## Cu3Au-type VPt3, Nb atom occupying a vanadium lattice site, site fraction 1/8
DFT (PBEsol) results
substitution energy: -0.5 eV

## Sc3InN2 in P63/mmc, hexagonal, P atom occupying a N lattice site, P doping level: 25%
AM05 results
density of states within about 0.4 eV of the Fermi level: 0.376 states/eV per atom

## In2Ga2S5Se(100) slab in C2, monoclinic, slab thickness = 4.6 Å
DFT (PBEsol) results
ionization potential: 6.0 eV

## CuAlSeTe in Cc, monoclinic
DFT (r2SCAN) results
volume: 24 Å³/atom

## calcium wolframate in C2/c, monoclinic, Re atom occupying a W lattice site, site fraction 1/4
DFT (PBEsol) results
calculated widest gap near the Fermi level: 2.987 eV
calculated gap between filled and empty levels: 0.423 eV

## Mg3HfNi8 in Cm, monoclinic
DFT (PBEsol) results
density of states within about 0.4 eV of the Fermi level: 0.883 states/eV per atom

## Fe2Pd2NiPt5 in P1
PET-OMat-S (machine-learned potential) results
transverse speed of sound in a polycrystal: 2.135 km/s
elastic Debye temperature: 287.5 K

## La3GeN in C2/m, neutral La vacancy (13-fold site), 30-atom cell
r2SCAN+SOC results
density of states within about 0.4 eV of the Fermi level: 0.618 states/eV per atom

## Ba2NbIrO6 in Fm-3m, cubic, Y atom occupying a Ba lattice site, site fraction 1/6
DFT (r2SCAN) results
lattice constant a: 8.127 Å
mean distance from the doped site to its 12 nearest neighbours: 2.758 Å
change in volume per atom: 0.100 %

## MgCdZnS3(10-10) slab in P63mc, hexagonal, slab thickness = 3.4 Å
EV93 results
calculated smallest direct gap: 1.641 eV

## LaYCu2 in P4/mmm, neutral Y vacancy, 32-atom cell, from the pure elements
DFT (PBEsol) results
formation energy: 2.1 eV

## LaH2I in R-3m, rhombohedral, 2D form, 1 monolayer
optB88-vdW results
hole mass (harmonic mean over directions): 0.409 m_e

## PtAuAg2 in R-3m, rhombohedral
DFT (r2SCAN) results
volume: 17 Å³/atom

## Rb2NaZrOF5 in I4mm
DFT (r2SCAN) results
remark: doubtful
electron effective mass: 6.04 m_e

## PdCo7Si2Ge2 in Pm, monoclinic, neutral vacant Ge site (site 2 of 2), 24-atom supercell
DFT (r2SCAN) results
density of states within about 0.4 eV of the Fermi level: 0.578 states/eV per atom
spin polarisation near the Fermi level: -41.41 %
net spin moment of the cell: 16.26 μB
largest spin moment on one atom: 1.782 μB

## wurtzite zinc monoxide, Te atom occupying a Zn lattice site, site fraction 1/18
hybrid DFT (HSE06) results
remark: doubtful
substitution energy: 4.8 eV

## VW2Cr3(110) slab in P4/mmm, tetragonal, slab thickness = 6.3 Å
DFT (r2SCAN) results
work function: 4.9 eV

## Ta4WC5, (100) film, about 14 Å thick ({211} on the underlying cubic axes), with Hf for the outermost Ta
DFT (PBEsol) results
work function: 3.7 eV

## CsAuZnSe2 in C2/m, monoclinic
B1WC results
calculated widest gap near the Fermi level: 2.765 eV
calculated gap between filled and empty levels: 2.765 eV

## Mg3Au4Zn(110) slab in P4/mmm, tetragonal, slab thickness = 11.5 Å
DFT (PBEsol) results
work function: 4.3 eV

## Cd2OSe(110) slab in I-42d, tetragonal, slab thickness = 7.9 Å
HISS results
calculated band gap: 2.2 eV

## Sr2LaMn2O7 in I4mm, neutral La vacancy, 48-atom cell
WC results
spin polarisation near the Fermi level: 94.01 %
net spin moment of the cell: 25 μB
largest spin moment on one atom: 2.747 μB

## Hf2S3Se in P3m1, trigonal, Ta atom occupying a Hf lattice site (site 4 of 4), site fraction 1/12
r2SCAN+D3(BJ)-ATM results
remark: doubtful: the moment doesn't fit the electron count, so bands are partly filled on this k-mesh
calculated widest gap near the Fermi level: 0.526 eV
calculated gap between filled and empty levels: 0.000 eV

## MgZr3Pt2PdAl2 in Cm, monoclinic, neutral vacant Al site, 27-atom supercell, referenced to the pure elements
hybrid DFT (HSE06) results
remark: doubtful: it includes the strain energy of another functional's geometry
formation energy: 2.8 eV